Simulation summary

A Ga atom (bonded to 4 O; 3.29 Å from the defect) at an O vacancy holding one H (charge -1; as H on metal; the missing O was bonded to 1 Ga and 2 Zn; nearest metals Zn at 1.6 Å, Ga at 1.7 Å, Zn at 2.1 Å, Zn at 3.2 Å and Ga at 3.3 Å) in amorphous In-Ga-Zn-O (In:Ga:Zn = 1:1:2) was studied in HSE06 on r²SCAN geometries (remark: such values missed their lab check; a learned potential made the glass; it may ionize in a larger cell; metals trap two of the electrons, and in HSE06 such forms are almost never as stable as charge +1), where its nuclear quadrupole coupling constant C_Q of ⁷¹Ga equals -18.6 MHz.
A Ga atom (bonded to 4 O; 3.81 Å from the defect) at interstitial H (charge -1; as a hydroxyl; nearest metals Zn at 2.5 Å, Zn at 2.6 Å, In at 2.8 Å, Ga at 3.0 Å and In at 3.2 Å) in amorphous In-Ga-Zn-O (In:Ga:Zn = 2:1:3) was studied in HSE06 on r²SCAN geometries (remark: such values missed their lab check; a learned potential made the glass; it may ionize in a larger cell; metals trap two of the electrons, and in HSE06 such forms are almost never as stable as charge +1; includes a lasting rearrangement of the glass), where its nuclear quadrupole coupling constant C_Q of ⁷¹Ga equals 16.9 MHz.
A Ga atom (bonded to 5 O; to 4 O without the defect; 3.35 Å from the defect) at interstitial H (charge -1; as H on metal; nearest metals In at 1.8 Å, Ga at 2.2 Å, Ga at 2.5 Å, Ga at 2.7 Å and In at 2.8 Å) in amorphous In-Ga-Zn oxide (In:Ga:Zn = 1:4:1) was studied in r2SCAN (remark: such values missed their lab check; a learned potential made the glass; usually not the lowest form at this charge; includes a lasting rearrangement of the glass), where its nuclear quadrupole coupling constant C_Q of ⁷¹Ga equals 16.0 MHz and its asymmetry parameter of the nuclear quadrupole interaction equals 0.45.
A Ga atom (bonded to 4 O; 3.81 Å from the defect) at an O vacancy holding one H (charge -1; as H on metal; the missing O was bonded to 3 Ga; nearest metals Ga at 1.6 Å, Ga at 1.7 Å, Ga at 2.2 Å, Zn at 3.3 Å and Ga at 3.5 Å) in amorphous Ga-Zn-O with Ga:Zn = 2:1 was studied in r2SCAN (remark: such values missed their lab check; a learned potential made the glass; metals trap two of the electrons), where its nuclear quadrupole coupling constant C_Q of ⁷¹Ga equals -6.3 MHz and its asymmetry parameter of the nuclear quadrupole interaction equals 0.19.
Within LAK on r²SCAN geometries, a Ga atom (bonded to 4 O; 3.55 Å from the defect) at interstitial H (charge -1; as H on metal; nearest metals Ga at 1.6 Å, Ga at 2.0 Å, Ga at 3.1 Å, Ga at 3.6 Å and Ga at 3.6 Å) in Ga2O3 (amorphous) (remark: such values missed their lab check; a learned potential made the glass; usually not the lowest form at this charge; the sign means little, as η is near 1) is found to have a nuclear quadrupole coupling constant C_Q of ⁷¹Ga of -22.4 MHz.
A Ga atom (bonded to 5 O at 1.89 to 2.08 Å) in amorphous In-Ga-Zn oxide (In:Ga:Zn = 3:1:1) (defect-free, quenched sample 7) was studied in HSE06 on r²SCAN geometries (remark: such values missed their lab check; a learned potential made the glass), where its nuclear quadrupole coupling constant C_Q of ⁷¹Ga equals 9.1 MHz.
Within HSE06 on r²SCAN geometries, a Ga atom (with a share of the trapped electrons; neighbours O at 1.89, 1.95, 2.01 and 2.06 Å; nearest metal Ga at 2.48 Å; 1.63 Å from the defect) at an O vacancy with one H 2.9 Å away (charge -1; as H on metal; the missing O was bonded to 3 Ga; the metals nearest to the vacant site are Ga at 1.6 Å, Ga at 1.6 Å, Ga at 2.1 Å, Ga at 3.4 Å and Ga at 3.4 Å) in amorphous Ga-Zn-O with Ga:Zn = 5:1 (remark: such values missed their lab check; a learned potential made the glass; metals trap two of the electrons) is found to have a nuclear quadrupole coupling constant C_Q of ⁷¹Ga of 20.5 MHz and an asymmetry parameter of the nuclear quadrupole interaction of 0.75.
A Ga atom (bonded to 4 O; 2.98 Å from the defect) at an O vacancy (charge 0; the missing O was bonded to 2 Ga and 1 Zn; nearest metals Zn at 1.4 Å, Ga at 1.7 Å, Ga at 3.0 Å, Ga at 3.1 Å and Ga at 3.4 Å) in amorphous Ga-Zn oxide (Ga:Zn = 1:1) was studied in HSE06 on r²SCAN geometries (remark: such values missed their lab check; a learned potential made the glass; the sign means little, as η is near 1), where its nuclear quadrupole coupling constant C_Q of ⁷¹Ga equals 15.0 MHz.
A Ga atom (bonded to 5 O; 2.68 Å from the defect) at interstitial H (charge -1; as a hydroxyl; nearest metals Zn at 2.4 Å, In at 2.5 Å, In at 2.5 Å, Ga at 2.7 Å and Ga at 2.7 Å) in amorphous In-Ga-Zn oxide (In:Ga:Zn = 2:3:1) was studied in LAK on r²SCAN geometries (remark: such values missed their lab check; a learned potential made the glass; metals trap two of the electrons, and in HSE06 such forms are almost never as stable as charge +1), where its nuclear quadrupole coupling constant C_Q of ⁷¹Ga equals 19.9 MHz.
Within LAK on r²SCAN geometries, a Ga atom (bonded to 4 O; 3.48 Å from the defect) at an O vacancy with one H 3.0 Å away (charge +1; as H on metal; the missing O was bonded to 2 In and 2 Ga; the metals nearest to the vacant site are In at 2.2 Å, Ga at 2.4 Å, Ga at 2.4 Å, In at 2.8 Å and Ga at 3.4 Å) in amorphous In-Ga-O with In:Ga = 1:1 (remark: such values missed their lab check; a learned potential made the glass) is found to have a nuclear quadrupole coupling constant C_Q of ⁷¹Ga of -14.5 MHz.
Within LAK on r²SCAN geometries, a Ga atom (neighbours O at 1.82, 1.84, 1.88 and 1.89 Å; nearest metal Zn at 3.11 Å; 2.24 Å from the defect) at interstitial H (charge +1; as a hydroxyl; nearest metals Ga at 2.2 Å, Zn at 2.4 Å, Zn at 2.4 Å, Zn at 2.5 Å and In at 2.7 Å) in InGaZnO4 (amorphous, quench rate = 3 K/ps) (remark: such values missed their lab check; a learned potential made the glass) is found to have a nuclear quadrupole coupling constant C_Q of ⁷¹Ga of 16.2 MHz and an asymmetry parameter of the nuclear quadrupole interaction of 0.39.
Within LAK on r²SCAN geometries, a Ga atom (bonded to 4 O; 2.78 Å from the defect) at interstitial H (charge -1; as a hydroxyl; nearest metals Zn at 2.4 Å, Zn at 2.4 Å, Ga at 2.8 Å, In at 2.9 Å and Ga at 3.0 Å) in amorphous In-Ga-Zn-O (In:Ga:Zn = 2:1:1) (remark: such values missed their lab check; a learned potential made the glass; it may ionize in a larger cell; metals trap two of the electrons, and in HSE06 such forms are almost never as stable as charge +1) is found to have a nuclear quadrupole coupling constant C_Q of ⁷¹Ga of 23.5 MHz.
A Ga atom (bonded to 4 O; 1.57 Å from the defect) at an O vacancy (charge +2; the missing O was bonded to 2 Ga; nearest metals Ga at 1.6 Å, Ga at 2.7 Å, Zn at 2.8 Å, Ga at 3.1 Å and In at 3.5 Å) in amorphous In-Ga-Zn-O (In:Ga:Zn = 1:3:2) was studied in HSE06 on r²SCAN geometries (remark: such values missed their lab check; a learned potential made the glass; includes a lasting rearrangement of the glass), where its nuclear quadrupole coupling constant C_Q of ⁷¹Ga equals -17.3 MHz.
Within LAK on r²SCAN geometries, a Ga atom (bonded to 4 O; 3.39 Å from the defect) at an O vacancy holding two H (charge 0; as two H on metals; the missing O was bonded to 3 Ga; nearest metals Ga at 1.9 Å, Ga at 2.0 Å, Ga at 2.1 Å, Ga at 3.7 Å and Ga at 3.9 Å) in amorphous In-Ga-O with In:Ga = 1:5 (remark: such values missed their lab check; a learned potential made the glass) is found to have a nuclear quadrupole coupling constant C_Q of ⁷¹Ga of 19.6 MHz.
A Ga atom (neighbours O at 1.84, 1.86 and 1.87 Å; H at 1.62 Å; nearest metal Zn at 3.04 Å; 1.62 Å from the defect) at an O vacancy holding one H (charge -1; as H on metal; the missing O was bonded to 2 Ga and 1 Zn; nearest metals Ga at 1.6 Å, Zn at 2.0 Å, Ga at 2.9 Å, Zn at 3.0 Å and Zn at 3.3 Å) in amorphous Ga-Zn-O with Ga:Zn = 1:5 was studied in LAK on r²SCAN geometries (remark: such values missed their lab check; a learned potential made the glass; metals trap two of the electrons, and in HSE06 such forms are almost never as stable as charge +1; the sign means little, as η is near 1), where its nuclear quadrupole coupling constant C_Q of ⁷¹Ga equals -9.1 MHz and its asymmetry parameter of the nuclear quadrupole interaction equals 0.92.
A Ga atom (bonded to 4 O at 1.83 to 1.90 Å) in amorphous In-Ga-Zn-O (In:Ga:Zn = 1:2:1) (defect-free quenched configuration #6) was studied in r2SCAN (remark: such values missed their lab check; a learned potential made the glass), where its nuclear quadrupole coupling constant C_Q of ⁷¹Ga equals 14.5 MHz and its asymmetry parameter of the nuclear quadrupole interaction equals 0.87.
Within HSE06 on r²SCAN geometries, a Ga atom (bonded to 5 O; 2.80 Å from the defect) at interstitial H (charge -1; as a hydroxyl; nearest metals Ga at 2.4 Å, Ga at 2.5 Å, Ga at 2.7 Å, Ga at 2.8 Å and In at 3.2 Å) in amorphous In-Ga-O with In:Ga = 1:2 (remark: such values missed their lab check; a learned potential made the glass; it may ionize in a larger cell; metals trap two of the electrons, and in HSE06 such forms are almost never as stable as charge +1) is found to have a nuclear quadrupole coupling constant C_Q of ⁷¹Ga of -23.7 MHz.
A Ga atom (bonded to 4 O at 1.82 to 1.86 Å) in amorphous In-Ga oxide (In:Ga = 3:1) (defect-free, quenched sample 8) was studied in r2SCAN (remark: such values missed their lab check; a learned potential made the glass; the sign means little, as η is near 1), where its nuclear quadrupole coupling constant C_Q of ⁷¹Ga equals 9.9 MHz and its asymmetry parameter of the nuclear quadrupole interaction equals 0.91.
Within r2SCAN, a Ga atom (bonded to 4 O; 3.63 Å from the defect) at an O vacancy (charge 0; the missing O was bonded to 3 In and 1 Zn; nearest metals In at 1.9 Å, Zn at 1.9 Å, In at 2.1 Å, In at 3.2 Å and Zn at 3.5 Å) in amorphous In-Ga-Zn-O (In:Ga:Zn = 3:2:1) (remark: such values missed their lab check; a learned potential made the glass; it may ionize in a larger cell; the sign means little, as η is near 1) is found to have a nuclear quadrupole coupling constant C_Q of ⁷¹Ga of 10.8 MHz and an asymmetry parameter of the nuclear quadrupole interaction of 0.92.
A Ga atom (bonded to 5 O at 1.91 to 2.02 Å) in amorphous In-Ga-Zn-O (In:Ga:Zn = 10:1:1) (defect-free quenched configuration #6) was studied in HSE06 on r²SCAN geometries (remark: such values missed their lab check; a learned potential made the glass; the sign means little, as η is near 1), where its nuclear quadrupole coupling constant C_Q of ⁷¹Ga equals 19.5 MHz.
Within HSE06 on r²SCAN geometries, a Ga atom (bonded to 4 O; 3.89 Å from the defect) at interstitial H (charge -1; as H on metal; nearest metals Ga at 1.6 Å, Zn at 2.9 Å, Zn at 3.1 Å, Ga at 3.2 Å and Zn at 3.4 Å) in amorphous Ga-Zn-O with Ga:Zn = 1:2 (remark: such values missed their lab check; a learned potential made the glass; usually not the lowest form at this charge) is found to have a nuclear quadrupole coupling constant C_Q of ⁷¹Ga of 21.8 MHz.
A Ga atom (bonded to 4 O; 3.61 Å from the defect) at an O vacancy with one H 3.7 Å away (charge -1; as H on metal; the missing O was bonded to 1 Ga and 3 Zn; the metals nearest to the vacant site are Ga at 1.3 Å, Ga at 1.7 Å, Zn at 2.3 Å, Zn at 3.3 Å and Zn at 3.4 Å) in amorphous In-Ga-Zn-O (In:Ga:Zn = 1:3:6) was studied in HSE06 on r²SCAN geometries (remark: such values missed their lab check; a learned potential made the glass; metals trap two of the electrons, and in HSE06 such forms are almost never as stable as charge +1), where its nuclear quadrupole coupling constant C_Q of ⁷¹Ga equals 12.9 MHz.
Within r2SCAN, a Ga atom (bonded to 4 O; 3.39 Å from the defect) at interstitial H (charge -1; as H on metal; nearest metals In at 1.7 Å, In at 2.7 Å, In at 2.9 Å, In at 3.3 Å and In at 3.4 Å) in amorphous In-Ga oxide (In:Ga = 2:1) (remark: such values missed their lab check; a learned potential made the glass; usually not the lowest form at this charge; includes a lasting rearrangement of the glass) is found to have a nuclear quadrupole coupling constant C_Q of ⁷¹Ga of -16.1 MHz and an asymmetry parameter of the nuclear quadrupole interaction of 0.19.